DFT results

| Formula | System | Theory | Remark | Result |
|---|---|---|---|---|
| C<sub>2</sub>H<sub>6</sub>O<sub>2</sub>(aq) ⇌ H⁺(aq) + C<sub>2</sub>H<sub>5</sub>O<sub>2</sub>⁻(aq) | ligand, in any protonation state: ethylene glycol | PBE0-D3(BJ)/SMD//B3LYP-D4 with no outer waters and a literature proton hydration energy | the same calculation in ωB97M-V/SMD missed its lab check; the method's mean absolute error on like measurements is 3.8 log units | ionisation constant pKa at 25 °C 24.5 |
| F-43m InP containing 6.1×10²⁰ cm⁻³ of Te_P defects (3.12% of P sites) | periodic doping, neutral charge state, lattice vectors held at pristine r2SCAN+rVV10 values, SOC off | DFT (r2SCAN) | not checked against measurements; the sampled k-points may miss some valleys | E<sub>F</sub> − E<sub>C</sub> (undoped host with the same number of electrons in jellium) 0.919 eV |
| gas-phase dissociative electron attachment e⁻ + SnMeF3 → SnMeF2⁻ + F | - | ωB97M-V//ωB97X-D3(BJ) | not checked against measurements | thermochemical threshold at 0 K 2.00 eV |
| a-InGaZnO<sub>4</sub> (cooling rate 270 K/ps) | Zn atom (with a share of the trapped electrons; neighbours O at 2.13, 2.15, 2.17 and 2.18 Å; nearest metal In at 2.64 Å; 2.59 Å from the defect) at interstitial H (charge -1; as a hydroxyl; nearest metals Ga at 2.5 Å, Ga at 2.6 Å, Zn at 2.6 Å, Ga at 2.8 Å and Zn at 2.9 Å) | DFT (r2SCAN) | not checked against measurements; a learned potential made the glass; it may ionize in a larger cell; metals trap two of the electrons, and in HSE06 such forms are almost never as stable as charge +1; without the cell's charged background, about 0.2 eV higher per unit of positive charge; with the core hole its sign may differ | initial-state Zn 1s core-level binding energy shift relative to the Zn average in the defect-free film 0.82 eV; defect-induced initial-state shift in the Zn 1s binding energy of the same atom 0.43 eV |